α-yttrium fluorosulfide, (100) facet, 14.9 Å thin film
functional: PBEsol
electron affinity (EA): 4.01 eV

BaZrN2, (100) film, about 10 Å thick, with Sr for the outermost Ba
functional: HSE06
electron affinity (EA): 1.40 eV

berndtite (tin disulfide) (No. 164), freestanding sheet, 2 ML
functional: r2SCAN+D3(BJ)
electron affinity (EA): 5.14 eV
measured: SnS2 (P-3m1): electron affinity = 4.24 eV

Rb2CdSnCl6 (R-3), (10-10) surface, 4.4 Å film
functional: r2SCAN+rVV10
electron affinity (EA): 2.18 eV

CuGa2AsSe2 (No. 36), (100) facet, 11.9 Å thin film
functional: HSE06
electron affinity (EA): 3.74 eV

Sr2AuN (strontium gold nitride) (No. 166), (11-20) facet, 7.6 Å thin film
functional: HISS
electron affinity (EA): 1.92 eV

Mg2ZnTe3 (magnesium zinc telluride) (No. 9), (010) facet, 6.7 Å thin film
functional: PBEsol
electron affinity (EA): 3.76 eV

Sn2PtS5Se (No. 8), freestanding sheet, 1 monolayer
functional: HISS
remark: doubtful
electron affinity (EA): 4.49 eV